Calculated properties

formula & system & method & remark & result \\
\hline
a shorted capacitor of tetragonal (P4mm) BaTiO3 (001) between Ir-ended IrAl(001) electrodes & 17 cation planes thick, ending in TiO2, CsCl-type IrAl strained to fit the film, abrupt single-domain model & self-consistent HSE06 on r2SCAN+rVV10 geometries & not checked against measurements; the electrode is strained by up to 6.2%; carriers spilled into the film in r2SCAN+rVV10, so barriers and fields reflect a pinned band edge, not the interface; a hybrid is unreliable in the metal & out-of-plane electric field in the film (negative when opposite to the polarization) -2.8 MV/cm \\
the aqueous equilibrium [Mo(OH)4(H2O)2] + H4SiO4 ⇌ [Mo(H3SiO4)(OH)3(H2O)] + 2 H2O & ligand, in any protonation state: silicate & LC-ωPBE-D3(BJ)/SMD//B3LYP-D4 with no outer waters & not checked against measurements, and ωB97M-V/SMD's mean absolute error on binding constants is 9.3 log units & base-10 logarithm of the equilibrium constant at 25 °C 4.8 \\